DFT results

LDA predicts that rhombohedral TiVCN(112̄0) (R3m, No. 160) (thickness t = 5.8 Å) has a surface energy σ of 3.4 J/m².
WC predicts that a (100)-oriented surface of orthorhombic indium gallium phosphide (In₂Ga₃P₅) (Imm2, No. 44) (thickness t = 8.0 Å) (remark: doubtful: it includes the strain energy of another functional's geometry) has a surface energy σ of 0.8 J/m².
PET-OMat-S (machine-learned potential) gives the (110) surface of BaFe2S3 (Cmcm) (20.3 Å film) a surface energy σ of 0.2 J/m².
PET-OMat-S (machine-learned potential) gives MoPt2-type Pt₂V(010) (thickness t = 3.8 Å) a surface energy σ of 2.4 J/m².